With DFT-r2SCAN, we obtain for Bi10Ge4O23 [P1] an E$_{f}$ of -1.47 eV per atom.
With DFT-r2SCAN, we obtain for Ti3Ge2N2 [P-3m1] an E$_{f}$ of -1.21 eV per atom.
Calculations on triclinic SrMgMo$_{6}$S$_{8}$ [P1, No. 1] with r²SCAN+rVV10 yield an E$_{f}$ of -1.09 eV per atom.
Calculations on orthorhombic NaNi$_{2}$AlO$_{6}$ [Pmm2, No. 25] with r²SCAN+U+rVV10 yield an E$_{f}$ of -1.59 eV per atom.
With r²SCAN+rVV10, we obtain for orthorhombic K$_{2}$PtAs$_{2}$ [Cmcm, No. 63] an E$_{f}$ of -0.60 eV per atom.
With DFT-r2SCAN, we obtain for Cu2InGaS4 [I-42m] an E$_{f}$ of -0.68 eV per atom.
With r²SCANh, we obtain for rhombohedral K$_{7}$PbPdTa$_{7}$O$_{24}$ [R3m, No. 160] an E$_{f}$ of -2.64 eV per atom.
With DFT-HSE06, we obtain for Ni4Ta2O9 [P-3c1] an E$_{f}$ of -2.17 eV per atom.
With DFT-r2SCAN, we obtain for tetragonal Lu$_{2}$Pd$_{2}$In [P4/mbm, No. 127] an E$_{f}$ of -0.91 eV per atom.
With DFT-r2SCAN, we obtain for tetragonal Ti$_{3}$W$_{3}$Re$_{3}$Pd [P4/mmm, No. 123] an E$_{f}$ of -0.32 eV per atom.
With DFT-r2SCAN, we obtain for BaHf6N9 [P2/m] an E$_{f}$ of -1.65 eV per atom.
Calculations on tetragonal RbPb$_{2}$I$_{5}$ [I4/mcm, No. 140] with vdW-DF3-opt2 yield an E$_{f}$ of -0.86 eV per atom.
With r²SCAN+rVV10, we obtain for cubic HgCd$_{7}$Te$_{8}$ [F-43m, No. 216] an E$_{f}$ of -0.47 eV per atom.
Calculations on Sr2TiGeO6 [Fm-3m] with DFT-HSE06 yield an E$_{f}$ of -2.80 eV per atom.
Calculations on monoclinic Ta$_{2}$Au$_{6}$Al [C2/m, No. 12] with DFT-r2SCAN yield an E$_{f}$ of -0.15 eV per atom.
With DFT-r2SCAN, we obtain for AgOs2S2Cl [I4/mmm] an E$_{f}$ of -0.17 eV per atom.